First-principles data

Within B2GP-PLYP-D3(BJ)//ωB97X-D3(BJ), the gas-phase dissociative ionization e⁻ + TiMe2 → TiMe⁺ + CH3 + 2 e⁻ (remark: not checked against measurements) is found to have a thermochemical reaction threshold ΔE(0 K) of 8.97 eV.
Within ωB97M-V//ωB97X-D3(BJ), the gas-phase dissociative electron attachment e⁻ + HfCl(NMe2)3 → HfCl(NMe2)2⁻ + NMe2 (remark: not checked against measurements) is found to have a thermochemical reaction threshold ΔE(0 K) of 3.76 eV.
dissociative electron attachment to gas-phase GeH2Cl2 yielding GeHCl2⁻ + H was studied in r2SCAN-D4//ωB97X-D3(BJ) (remark: not checked against measurements), where its thermochemical reaction threshold ΔE(0 K) equals 0.36 eV.
Within r2SCAN-D4//ωB97X-D3(BJ), the gas-phase ion-pair formation e⁻ + SiMe3(StBu) → SiMe2(StBu)⁺ + CH3⁻ + e⁻ (remark: not checked against measurements) is found to have a thermochemical reaction threshold ΔE(0 K) of 9.51 eV.
the gas-phase dissociative ionization e⁻ + RuCp(SiH3)(CO)2 → RuCp(CO)2⁺ + SiH3 + 2 e⁻ was studied in ωB97M-V//ωB97X-D3(BJ) (remark: not checked against measurements), where its thermochemical reaction threshold ΔE(0 K) equals 9.93 eV.
Within r2SCAN-D4//ωB97X-D3(BJ), the gas-phase dissociative ionization e⁻ + TaCl3(OMe) → TaCl3 + OCH3⁺ (rearranged) + 2 e⁻ (remark: not checked against measurements; a ground state's spin is unsure) is found to have a thermochemical reaction threshold ΔE(0 K) of 11.86 eV.
the gas-phase dissociative electron attachment e⁻ + Si(NEt2)2 → Si(NEt2)⁻ + NEt2 was studied in PBE0-D3(BJ)//ωB97X-D3(BJ) (remark: not checked against measurements; a ground state's spin is unsure), where its thermochemical reaction threshold ΔE(0 K) equals 3.06 eV.
Within PBE0-D3(BJ)//ωB97X-D3(BJ), the gas-phase DEA reaction CCl2Br2 + e⁻ → CCl2Br + Br⁻ (remark: not checked against measurements) is found to have a thermochemical reaction threshold ΔE(0 K) of -1.12 eV.
RhBr2⁺ formation from gas-phase RhOBr2 (e⁻ + RhOBr2 → RhBr2⁺ + O + 2e⁻) was studied in r2SCAN-D4//ωB97X-D3(BJ) (remark: not checked against measurements; a ground state's spin is unsure), where its thermochemical reaction threshold ΔE(0 K) equals 13.49 eV.
the gas-phase dissociative ionization e⁻ + InMe(NHtBu) → In(NHtBu)⁺ + CH3 + 2 e⁻ was studied in PBE0-D3(BJ)//ωB97X-D3(BJ) (remark: not checked against measurements), where its thermochemical reaction threshold ΔE(0 K) equals 7.82 eV.
Within PBE0-D3(BJ)//ωB97X-D3(BJ), the gas-phase ion-pair formation e⁻ + AlH(SMe) → AlH⁺ + SMe⁻ + e⁻ (remark: not checked against measurements) is found to have a thermochemical reaction threshold ΔE(0 K) of 8.95 eV.
the gas-phase dissociative ionization e⁻ + MoOCl(OtBu) → MoOCl + OtBu⁺ (rearranged) + 2 e⁻ was studied in B2GP-PLYP-D3(BJ)//ωB97X-D3(BJ) (remark: not checked against measurements), where its thermochemical reaction threshold ΔE(0 K) equals 10.24 eV.
Within B2GP-PLYP-D3(BJ)//ωB97X-D3(BJ), ZnH⁺ formation from gas-phase ZnH2 (e⁻ + ZnH2 → ZnH⁺ + H + 2e⁻) (remark: not checked against measurements) is found to have a thermochemical reaction threshold ΔE(0 K) of 11.12 eV.
the gas-phase dissociative electron attachment e⁻ + Ti(tBu)Cl3 → Ti(tBu)Cl2 + Cl⁻ was studied in PBE0-D3(BJ)//ωB97X-D3(BJ) (remark: not checked against measurements), where its thermochemical reaction threshold ΔE(0 K) equals 0.72 eV.
the Nb(OH)3⁺ + OH + 2e⁻ channel in electron ionization of gas-phase Nb(OH)4 was studied in PBE0-D3(BJ)//ωB97X-D3(BJ) (remark: not checked against measurements), where its thermochemical reaction threshold ΔE(0 K) equals 10.70 eV.
Within r2SCAN-D4//ωB97X-D3(BJ), the gas-phase dissociative ionization e⁻ + NiO(OH) → NiO + OH⁺ + 2 e⁻ (remark: not checked against measurements) is found to have a thermochemical reaction threshold ΔE(0 K) of 16.53 eV.